Sc4SbTe3 (space group I4/mmm), (100) surface, 11.6 Å film by DFT-LDA => calculated band gap 0.00 eV
CaV2O6 (space group C2/c) by HSE12 => calculated band gap 5.32 eV
Y2SiS(100) surface (space group I41/amd), 11.2 Å film by hybrid DFT (HSE06) => calculated band gap 0.00 eV
RbHgBr3(001) surface (space group C2/m), 10.2 Å film by hybrid DFT (HSE06) => calculated band gap 3.72 eV
Rh2CoAl, (11-20) surface slab, about 8 Å thick, with Pt for the outermost Al by HSE12 => calculated band gap 0.00 eV
LaRhGe(11-20) surface (space group P63/mmc), 8.5 Å film by hybrid DFT (HSE06) => calculated band gap 0.00 eV
Pb2SnSSe2(010) surface (space group Imm2), 12.0 Å film by HSEsol => calculated band gap 1.46 eV
Hf3Ti2Se8Te2 (space group Cm), sheet, 1 layer by r²SCAN+D3(BJ) => calculated band gap 0.00 eV
MgAgCl3(11-20) surface (space group R-3), 6.5 Å film by DFT (PBEsol) => calculated band gap 3.11 eV
Ti4AuGaC2(11-20) surface (space group P-6m2), 4.6 Å film by DFT (PBEsol) => calculated band gap 0.00 eV
Pb4Se3Te(100) surface (space group Imm2), 6.2 Å film by DFT-LDA => calculated band gap 0.97 eV
Zr2CoNiSb2(110) surface (space group I-42d), 6.4 Å film by HISS => calculated band gap 0.00 eV
Ba2Sr3Ca4 (space group C2/m) by HISS+SOC => calculated band gap 0.00 eV
In3Al2P4As(100) surface (space group C2), 4.5 Å film by hybrid DFT (HSE06) => calculated band gap 1.45 eV
BaMgAu (space group P-62m), (10-10) surface, 14.0 Å film by DFT (PBEsol) => calculated band gap 0.00 eV
RaS2(010) surface (space group C2/c), 4.8 Å film by hybrid DFT (HSE06) => calculated band gap 2.97 eV